First-principles data

yttrium monoxide (space group Fm-3m)
functional: DFT-PBE
ρ: 6.21 g/cm³
energy above the lowest-energy combination of other phases: 201 meV atom⁻¹
cohesive energy per atom: 6.43 eV atom⁻¹
N(EF): 0.41 per eV per atom

TiSi2N4 (space group P-3m1)
functional: r2SCAN+rVV10
ρ: 3.73 g/cm³
cohesive energy per atom: 6.21 eV atom⁻¹